Calculated properties

clean (110) surface of tantalum, N atom (bonded to 5 Ta of the surface) of reacted NO (split into N (on Ta) and O (on Ta)), coverage 0.81 per nm² / PBEsol ΔSCF on r2SCAN+rVV10 geometries (remark: not checked against measurements; other products may be lower) / shift in N 1s core ionisation energy (binding energy plus adsorbate-free surface work function) relative to nitrogen attached to 3 H in NH3 gas -3.22 eV
BN (F-43m), Mg on B's site next to Si on B's site, charge 0, atom: N with 2 B at 1.51 Å, 1 Si at 1.64 Å and 1 Mg at 1.85 Å, 1.6 Å from the defect / r2SCAN ΔSCF (remark: such values missed their lab check) / N 1s BE shift vs. pristine crystal -0.82 eV / initial-state term of ΔEB(N 1s) (defective minus perfect crystal) -1.06 eV / ΔEB(N 1s) due to final-state effects (vs. the pristine host) 0.24 eV
TaN(001)/a-HfO2/TaN(001) stack with 4.8 extra O atoms per nm², N atom (bonded to 1 Al at 1.93 Å and 4 Ta at 2.16 to 2.37 Å; bonded to the added Al; 0.3 Å into the electrode from the electrode's outer plane) at Al on Ta's site (in the electrode's outer plane) in a stack / LAK ΔSCF on r2SCAN geometries (remark: atoms' shifts narrowly missed their lab check; one small model of the interface; the stack has a lower, rebuilt form) / N 1s core-level shift (CLS) referenced to the same atom in the defect-free cell -0.43 eV
clean (111) surface of iridium, N atom (in C9H17N2Zr; bonded to 2 C and Zr, and to Ir of the surface; one of 2 alike) of reacted ZrCp(NMe2)3 (split into C9H17N2Zr (on Ir) and C2H6N (on Ir)), coverage 0.98 per nm² / RPBE ΔSCF on r2SCAN+rVV10 geometries (remark: not checked against measurements; other products may be lower) / core-level N 1s binding-energy shift (relative to N bonded to 2 C and Zr in gaseous ZrCp(NMe2)3, a mean over 3 such atoms, after adding the adsorbate-free surface's work function) 1.28 eV
hydroxylated (111) surface of bixbyite-type In2O3 with a bridging OH coverage of 3.4 nm⁻², N atom (in C6H18N3Sn; bonded to 2 C and Sn, and to In of the surface; one of 2 alike) of the adsorbed product of the step O-H* + Sn(NMe2)4 → O-Sn(NMe2)3* + HNMe2, coverage 0.56 per nm² / r2SCAN ΔSCF on r2SCAN+rVV10 geometries (remark: not checked against measurements; the product may have lower forms) / N 1s BE shift vs. N bonded to 2 C and Sn in Sn(NMe2)4(g) -0.25 eV / initial-state component of the N 1s chemical shift with respect to N with one Sn and 2 C neighbours in tetrakis(dimethylamido)tin(IV) vapour 1.08 eV / final-state effect in the N 1s core-level binding energy shift with respect to N coordinated to 2 C and Sn in gas-phase TDMASn -1.33 eV
clean (10-10) surface of AlN, N atom (in C6H14N; bonded to 2 C, and to Al of the surface) of the adsorbed product of the step SiH3(NiPr2) → SiH3* + NiPr2*, coverage 1.08 per nm² / PBEsol ΔSCF on r2SCAN+rVV10 geometries (remark: not checked against measurements; the product may have lower forms) / N 1s photoelectron binding-energy shift ΔEb, taking N bonded to 2 C and Si in gaseous SiH3(NiPr2) as zero -0.99 eV
Si3N4/Al0.25Ga0.75N system (polar Al0.25Ga0.75N orientations), N atom (bonded to 2 Al at 1.80 to 1.81 Å and 1 Ga at 1.84 Å; 0.0 Å from the defect's centre; 0.9 Å into the Al0.25Ga0.75N from the interface at the N face (000-1) of Al0.25Ga0.75N) at an N dangling bond (backed by two Al and one Ga) (charge -1; 0.9 Å into the Al0.25Ga0.75N from the interface at the N face (000-1) of Al0.25Ga0.75N) in a stack / HSE06 ΔSCF (remark: atoms' shifts narrowly missed their lab check; one small model of the interface) / N 1s core-level shift (CLS) referenced to the same atom in the defect-free cell -2.97 eV
Si0.5Ge0.5(100) with OH and H coadsorbed at the Si and Ge sites, respectively, of every dimer, on alternate sides of the row, N atom (in C8H25HfN4; bonded to 2 C and Hf; one of 3 alike) of reacted Hf(NMe2)4 (turned into C8H25HfN4 (with H from the slab, on O)), coverage 0.82 per nm² / r2SCAN ΔSCF on r2SCAN+rVV10 geometries (remark: not checked against measurements; one random arrangement of the alloy; other products may be lower) / N 1s XPS peak shift in binding energy, with N bonded to 2 C and one Hf in vapor-phase Hf(NMe2)4 set to zero -0.86 eV / initial-state N 1s CLS vs N bonded to 2 C and Hf in Hf(NMe2)4(g) 0.18 eV / final-state contribution to the N 1s binding energy shift relative to N bonded to 2 C and Hf in gas-phase Hf(NMe2)4 -1.04 eV